RuCoAl₂ (P4/mmm, No. 123) by r²SCAN → average volume per atom 12 Å³/atom
ordered Sc₂Hf₂.₅Zr₀.₅Co₂ (P1, No. 1) by r²SCAN → mass density 8.667 g/cc, mean NN distance 2.572 Å, unit cell dimension a 5.764 Å, b-axis length 6.577 Å, c 7.857 Å, mean bond length at the Zr site for 3-fold coordination 2.598 Å